According to r²SCAN, GaSeBr (Pnma, orthorhombic) has an electron effective mass m* of 0.31 m₀.

At the r²SCAN level, K2Lu3Zn6Ge4 (P3m1) shows a charge-current spin polarization Pj (majority spin positive) of 0.0 %, a minimum directional plasma frequency of 0.86 eV, a max. eigenvalue of the ωp tensor of 2.48 eV, a ρ0λ of 51.0 10⁻¹⁶ Ω m², a minimum ρλ over the transport axes of 37.1 10⁻¹⁶ Ω m² and a product of bulk resistivity and mean free path along the least favourable axis of 206.1 10⁻¹⁶ Ω m².

According to r²SCAN, Rb2PoO3 (P-3, trigonal) has a cell volume per atom of 22.9 A^3/atom.

At the r²SCAN level, PtRaF6 (R-3, rhombohedral) shows a theoretical density of 7.39 g/cm³, a decomposition energy ΔEd (compound minus competing phases) of -229 meV atom⁻¹ and a cohesive energy (E_coh) of 4.21 eV/atom.

At the r²SCAN level, Ga2Li (I4/mmm, tetragonal) shows an E_f of -0.11 eV/atom.

At the r²SCAN level, Na3Cu3O2S (R-3m) shows an E_f of -0.75 eV/atom.

At the r²SCAN level, PbNaF3 (R3c, rhombohedral) shows a magnetization M of 0.00 μB/atom.

At the r²SCAN level, calcium thiocyanate (Ca(SCN)2) (C2/c, monoclinic) shows a magnetization M of 0.00 μB/atom.

According to r2SCAN, quasi-harmonic to first order, Sn2Ni4Pr (I4/mcm, tetragonal) has a direction-averaged linear expansion coefficient αL(300 K) computed with the r2SCAN functional of 12.5 ×10⁻⁶ K⁻¹, a r²SCAN mean coefficient of linear thermal expansion (CLTE) between 300 and 1000 K of 13.1 ×10⁻⁶ K⁻¹, a r2SCAN Grüneisen parameter γ at 300 K of 1.98 and an isochoric temperature derivative of pressure at 300 K from r2SCAN of 4.78 MPa/K.

At the r2SCAN, of the electrons alone, at long wavelengths level, LuBaNaF6 (P312, trigonal) shows a refractive index n of 1.423 and a birefringence of 0.001.

According to r2SCAN+rVV10, Hg2As3Br (C2/c) has a magnetization M of 0.00 μB/atom.

At the Boltzmann equation in PET-MAD, on a structure that the potential relaxed and DFT didn't level, ZnLiCsO2 (Cccm, orthorhombic) (temperature: 300) shows a fractional contribution of the wave-like channel to κph at T = 300 K from the BTE using a machine-learning potential (MLP) of 8 %, a fraction of the scattering of heat-carrying phonons arising from four-phonon (4ph) processes at 300 K in a Boltzmann transport calculation with a machine learning interatomic potential (MLIP) of 26 % and a phonon mean-free-path at a normalised accumulated thermal conductivity of 0.5 at 300 K (Peierls–Boltzmann equation, ML interatomic potential) of 9.1 nm.

According to r2SCAN, for the best-conducting or the mean polarisation, GaPtGe (F-43m, cubic) has a lowest plasmon excitation energy (polarization-averaged or polarized along the best-conducting direction) of 15.60 eV.

According to HSE06 with spin-orbit coupling, Sb2IBrF4 (Pm, monoclinic) has a HSE06-calculated overall uniaxial share of spin polarisation at the valence band edge of 87 % and a valley splitting Δv of the valence band edge at the HSE06 level of 0.000 meV.

At the r2SCAN+D4 level, ScTeBr (Pmmn, orthorhombic) shows an E_f of -1.66 eV/atom.

According to r2SCAN+rVV10, In11Ta4F24 (P-1) has a theoretical density of 5.79 g/cm³, a decomposition energy ΔEd (compound minus competing phases) of 31 meV atom⁻¹, a cohesive energy (E_coh) of 4.70 eV/atom and a D(EF) of 0.08 per eV per atom.

At the r2SCAN, for the best-conducting or the mean polarisation level, costibite CoSbS (Pmn21) shows a photon energy for an interband contribution of 1 to the imaginary permittivity (light polarized along the best-conducting direction or polarization-averaged) of 0.87 eV.

According to r2SCAN+rVV10, cesium magnesium bromide (CsMgBr3) (Pm-3m, cubic) has a theoretical density of 4.31 g/cm³, a decomposition energy ΔEd (compound minus competing phases) of 29 meV atom⁻¹ and a cohesive energy (E_coh) of 3.29 eV/atom.

According to r2SCAN+rVV10, Bi2Pb3Te6 (R-3m, rhombohedral) has a magnetization M of 0.00 μB/atom.

According to r²SCAN, strontium peroxide (SrO2) (C2/c, monoclinic) has a theoretical density of 4.54 g/cm³. In the lab, SrO2 (tetragonal, I4/mmm) shows a density of 4.78 g/cm³ (298 K).

According to r²SCAN, Ho2Ni3B6 (Cmmm) has an E_f of -0.63 eV/atom.

According to r²SCAN, NbZr2H2 (I4/mmm, tetragonal) has a cell volume per atom of 13.9 A^3/atom.

According to r²SCAN, PtBa2H2O2 (I4/mmm, tetragonal) has an E_f of -1.59 eV/atom.

According to r2SCAN+rVV10, La2BaTe4 (P2/m, monoclinic) has a theoretical density of 5.14 g/cm³, a decomposition energy ΔEd (compound minus competing phases) of 89 meV atom⁻¹ and a cohesive energy (E_coh) of 4.83 eV/atom.